Calculated properties

La3N2O3Sc in Cm, no. 8 by r2SCAN meta-GGA (remark: doubtful: the cell and its end members may not have kept one structure) -> energy of mixing from La4N2O3 and Sc4N2O3 in the C2/m structure 67.41 meV/atom